Crystal  Space group  Method  Bulk modulus [GPa]  lab value
Ni$_{4}$Sr$_{3}$Li$_{3}$N$_{4}$  No. 71  DFT-LDA  85  -
Al$_{2}$Ti$_{4}$CO  No. 164  r²SCAN  155  -
Bi$_{3}$Sc$_{4}$Te  No. 25  r²SCAN+rVV10  66  -
SnY$_{3}$Se$_{2}$  No. 164  r²SCAN  66  -
MgO  Fm-3m  r²SCAN+rVV10  170  bulk modulus 159.9 GPa
NiAsO$_{3}$  No. 14  r²SCAN+U  74  -
In$_{4}$PdCa  No. 51  r²SCAN  58  -
SrGeSe2  Pmc21  r²SCAN+rVV10  43  -
Ca$_{3}$Na$_{5}$Sb$_{2}$O$_{10}$  No. 1  r²SCAN+U  80  -
Ni$_{4}$As$_{3}$Se$_{5}$  No. 146  r²SCAN+rVV10  94  -
Nb$_{2}$PS$_{10}$  No. 18  r²SCAN+D4  15  -
CrLiGeO$_{4}$  No. 91  r²SCAN  149  -